Calculated properties

DFT-HSE06 predicts that tetragonal MgMnCo2 (P4/mmm, no. 123) (biaxial ε∥ = -2.25%, (001) plane) (remark: doubtful: it relaxed to a cell whose proportions differ from the given one's by over 8%) has a D(E) averaged from about 0.2 eV below to about 0.2 eV above EF of 0.420 states/eV per atom, a spin polarization around the Fermi energy of -31.69 %, a maximum local spin moment of 4.079 μ_B, an elastic strain energy of 5.485 meV per atom and an avg. in-plane stress (+ = tension) of -2.629 GPa.
PBEsol+D3(BJ) predicts that Au3CuAg2 (C2/m) (-1.5% uniaxial strain along [010]) has a D(E) averaged from about 0.2 eV below to about 0.2 eV above EF of 0.260 states/eV per atom.
LAK predicts that Fr2CsAgF6 (Fm-3m) has a D(E) averaged from about 0.2 eV below to about 0.2 eV above EF of 0.924 states/eV per atom.
DFT (LDA) gives tetragonal TiIrCu2 (P4/mmm, no. 123) a D(E) averaged from about 0.2 eV below to about 0.2 eV above EF of 0.857 states/eV per atom and an average electron speed at the Fermi level of 2.681 10⁵ m/s.
GFN1-xTB (tight binding) gives orthorhombic PbGe5Si2 (Pmm2, no. 25) a D(E) averaged from about 0.2 eV below to about 0.2 eV above EF of 0.105 states/eV per atom, a Hill-averaged shear modulus GH of 25.62 GPa, a Hill Young's modulus EH of 67.82 GPa, a Hill-averaged Poisson ratio of 0.324, a polycrystalline longitudinal sound velocity of 4.400 km s⁻¹ and an aggregate shear-wave velocity VS of 2.246 km s⁻¹.
DFT-r2SCAN gives trigonal Y2ZrN3 (P-3m1, no. 164) (at 12 GPa) a D(E) averaged from about 0.2 eV below to about 0.2 eV above EF of 0.174 states/eV per atom.
BEEF-vdW gives rhombohedral PtRh (R-3m, no. 166) a D(E) averaged from about 0.2 eV below to about 0.2 eV above EF of 1.884 states/eV per atom and an average electron speed at the Fermi level of 3.863 10⁵ m/s.
OFR2 predicts that ZrLiSi (P-6m2) has a D(E) averaged from about 0.2 eV below to about 0.2 eV above EF of 0.635 states/eV per atom and an average electron speed at the Fermi level of 2.646 10⁵ m/s.
DFT-r2SCAN predicts that orthorhombic TiMo5CuAg (Pmm2, no. 25) has a D(E) averaged from about 0.2 eV below to about 0.2 eV above EF of 1.035 states/eV per atom.
HISS gives tetragonal Ti3RePt2 (P4/mmm, no. 123) a D(E) averaged from about 0.2 eV below to about 0.2 eV above EF of 0.580 states/eV per atom.
TM predicts that tetragonal MgZrRuCu (P4mm, no. 99) (remark: doubtful) has a D(E) averaged from about 0.2 eV below to about 0.2 eV above EF of 0.673 states/eV per atom and an average electron speed at the Fermi level of 3.237 10⁵ m/s.
LDA (VWN) gives tetragonal Nb2Pt (I4/mcm, no. 140) a D(E) averaged from about 0.2 eV below to about 0.2 eV above EF of 0.969 states/eV per atom.
r2SCAN+SOC gives tetragonal Zr4AgGa (I422, no. 97) (uniaxially strained by -1.6% along [100]) a D(E) averaged from about 0.2 eV below to about 0.2 eV above EF of 1.057 states/eV per atom.
DFT-r2SCAN predicts that ZrHfPt (P4/nmm) (on the lattice of ZrTiPt) (remark: doubtful) has a D(E) averaged from about 0.2 eV below to about 0.2 eV above EF of 0.466 states/eV per atom.
DFT-HSE06 gives orthorhombic VCrB2 (Amm2, no. 38) (at 5 GPa) a D(E) averaged from about 0.2 eV below to about 0.2 eV above EF of 0.344 states/eV per atom and an average electron speed at the Fermi level of 5.024 10⁵ m/s.
DFT-r2SCAN predicts that SrZrSe2 (P63/mmc) has a D(E) averaged from about 0.2 eV below to about 0.2 eV above EF of 0.220 states/eV per atom.